First-principles data

| Compound | Symmetry | System | Theory | Remark | Result |
|---|---|---|---|---|---|
| luzonite Ga₃AlAs₄ | - | Ru interstitial (Ruᵢ), an ordered alloy | DD-RSH-CAM | a lower state may be missing; less sure for a partly filled d or f shell; this method missed its lab check | (+1/0) defect level above the top of the valence band 0.63 eV; (+1/0) defect level below the bottom of the conduction band 1.26 eV |
| substitutional Cl at the O site in low-density amorphous InGaZnO₄ (ρ = 4.75 g/cm³) | - | at an O site originally bonded to Zn at 1.95 Å, Zn at 2.00 Å, Zn at 2.05 Å, In at 2.06 Å | DFT-HSE06 | a learned potential made the glass; not checked against measurements; one site in one model; includes a lasting rearrangement of the glass | Fermi level, counted upwards from the conduction band minimum, at which the ion takes two electrons and parts into a neutral O vacancy and a distant ion (charge +1) 0.09 eV |
| cleavage of acac* into CH₃CCHC(CH₃)O* and O* on Co/Si-terminated CoSi₂(110) | - | acac: acetylacetonate | RPBE//rev-vdW-DF2 | not checked against measurements | energy change of the surface reaction, each species adsorbed on its own -1.21 eV |
| ZrO2 | Pca21 | polar orthorhombic structure, axes b < c < a, in tension along [100], other stresses relaxed | DFT-PBEsol | - | true tensile stress at 1% strain 2.90 GPa; true tensile stress at 2.5% strain 6.85 GPa; true tensile stress at 3.8% strain 9.62 GPa; true tensile stress at 4.4% strain 10.7 GPa; true tensile stress at 5% strain 11.6 GPa; true tensile stress at 5.6% strain 12.2 GPa |
| (100)-oriented Si₀.₅Ge₀.₅ in the 2×1 dimer reconstruction with one chemisorbed H at every dimer atom | - | Mg atom (in C5H5Mg; bonded to 5 C, and to Si of the surface) of the adsorbed product of the step Si-H* + MgCp2 → Si-Mg(C5H5)* + CpH, coverage 0.82 per nm² | PBEsol ΔSCF on r2SCAN+rVV10 geometries | its lab check passed, but had no case like this; one random arrangement of the alloy; its calibration, in a metal, may not carry over; the product may have lower forms | Mg 2p3/2 binding energy (referenced to the vacuum level of the adsorbate-free surface, calibrated to one measured line) 55.13 eV |
| 4H-silicon carbide | P6₃mc | As–Mg complex (AsSi–MgSi), 4H polytype, charge 0, spin 1/2, on the quasi-cubic site of Si and the quasi-cubic site of Si, about C1 symmetry | DD-PBE0 on HSE06 geometries | - | integrated spin density summed over all As sites 0.00 electrons; integrated spin density summed over all C sites 0.90 electrons; integrated spin density summed over all Mg sites 0.05 electrons; integrated spin density summed over all Si sites 0.04 electrons |
| reactant complex of the gas-phase protolysis TiCpCl3 + N2H4 → Ti(NH2NH)Cl3 + CpH | - | singlet | ωB97X-D3(BJ) | - | entropy minus the summed entropies of the isolated reactants, all at 1 bar and 298 K -190.5 J/(mol K); Σq_Hirshfeld (atoms of reactant 1) -0.21 e |
| Cd single atom + 2 V_Se2 (adjacent columns) in free-standing 1H-WSe₂ monolayer | - | - | RPBE on r2SCAN+rVV10 geometries | the same calculation in r2SCAN+rVV10 missed its lab check | adsorption energy at the most stable site, relative to the isolated atom (positive = bound) -0.37 eV; energy of the transition state for crossing the sheet, with the free atom as zero 0.91 eV; energy relative to an adatom on the pristine sheet at its deepest site 0.22 eV; ΔE_TS for passing through the sheet (ref. adatom on pristine sheet) 0.77 eV |
| bare Al(111) | - | reaction ZnEt* → Zn* + Et* (further dissociation; following ZnEt2 → ZnEt* + Et*; the grafted Zn is bonded to three Al of the surface), 1.10 nm² cell | RPBE//r2SCAN+rVV10 | not checked against measurements | net energy change on reaction, ΔE 0.41 eV; reaction energy for forming the product at the most favourable site found 0.03 eV |
| MoCl₅ adsorbed on the hydroxylated bixbyite Y₂O₃ (111) surface (3.1 bridging OH nm⁻²) | - | coverage 0.52 per nm², intact | HSE06-D3//r2SCAN+rVV10 | not checked against measurements; at best metastable, as a reacted form is lower in r2SCAN+rVV10; a bond of the surface opens | energy of adsorption, negative when adsorption is favorable -4.27 eV |
| α-cristobalite SiO2(101) with 4.9 single silanols per nm² | - | band of the Hf-O stretch of O bonded to Hf and Mg (one mode per cell) at the reacting site after the step Mg-O-H* + Hf(NMe2)4 → Mg-O-Hf(NMe2)3* + HNMe2 (earlier: MgCp2 binds at O-H and loses Cp as CpH, then H2O replaces the grafted group's Cp with OH, releasing CpH), 1.6 nm² cell | r2SCAN+rVV10 | the product may have lower forms | average length of the bonds undergoing the stretching vibration 1.893 Å; Cartesian interatomic force constant along the bond 27.2 eV/Å² |
| CH₃CH₂I* → CH₂CH₂I* + H* on Ru(0001) precovered with 4.9 C₂H₅/nm² | - | 1.02 nm² cell | rev-vdW-DF2 | this method missed its lab check on clean surfaces' barriers; the layer has a lower arrangement that the search missed; the barrier may be too high, as the path starts above the reactants' lowest state; the search may have missed a lower arrangement of the layer | forward barrier E_a,fwd, referenced to the adsorbed reactant 1.11 eV |